{"compound": "clean CoO(100) slab", "system": "reaction CoCl2* + PMe3(g) → CoCl2(PMe3)* at a top Co atom (originally bonded to 5 O), 1.42 nm² supercell", "method": "r2SCAN+rVV10", "remark": "not checked against measurements; includes a rearrangement of the surface", "reaction energy of the ligand's uptake [eV]": -1.46}
{"compound": "HF/H3O⁺ etching of the Si-H bond of the SiH2(GeH3)-H cluster (model for SiGe) in water", "system": "explicit solvation by 3 extra waters, 1 molar etchant in preassociated form, direct channel, not via an adduct", "method": "B3LYP-D4/C-PCM", "remark": "this method missed its lab check", "rise in G at 25 °C evaluated between the same two points as the ωB97M-V barrier [kJ/mol]": 111.1}